Crystal	Theory	F–Si distance in the transition state, breaking bond [Å]	Magnitude of the TS imaginary frequency with the slab atoms held fixed [cm-1]	Total net Bader charge of the adsorbed species in the TS geometry [e]	ZPE(TS) − ZPE(reactant state) [eV]
decomposition of the SiF adsorbate to F and Si adatoms on molybdenum (110)	rev-vdW-DF2	2.20	205	-0.66	-0.03
SiH2F_ads → SiH2_ads + F_ads on silicon-terminated TiSi2(111) with the C54 structure	rev-vdW-DF2	2.19	141	-0.74	-0.04